interstitial Sc atom in organosilicate glass (SiCOH) with a single methyl group per Si, charge 0, mean over cells' lowest sites
functional: r2SCAN
remark: this method missed its lab check; the glass is a bond-switching model
dNN of Sc: 1.98 Å